{"compound": "the gas-phase reaction GeH3(OiPr) → GeH3 + OiPr", "method": "r²SCAN-D4//PBE0-D3(BJ)", "remark": "not checked against measurements", "BDE at 298 K [kJ mol⁻¹]": 341.0}
{"compound": "gas-phase reaction B(iBu)Cl2 → BCl2 + iBu", "method": "CCSD(T)//PBE0-D3(BJ)", "remark": "not checked against measurements", "BDE at 298 K [kJ mol⁻¹]": 430.7}
{"compound": "gas-phase reaction Rh(C5Me5)(cod) → Rh(cod) + C5Me5", "system": "cod: 1,5-cyclooctadiene", "method": "ωB97M-V//PBE0-D3(BJ)", "remark": "not checked against measurements", "BDE at 298 K [kJ mol⁻¹]": 385.8, "Gibbs energy change on reaction at 298 K and 1 bar [kJ mol⁻¹]": 316, "Gibbs energy change on reaction at 500 K and 1 bar [kJ mol⁻¹]": 269, "Gibbs energy change on reaction at 700 K and 1 bar [kJ mol⁻¹]": 222}
{"compound": "gas-phase reaction WCl5(NCO) → WCl5 + NCO", "method": "r²SCAN-D4//PBE0-D3(BJ)", "remark": "not checked against measurements; spin-orbit coupling is treated only roughly", "BDE at 298 K [kJ mol⁻¹]": 274.1}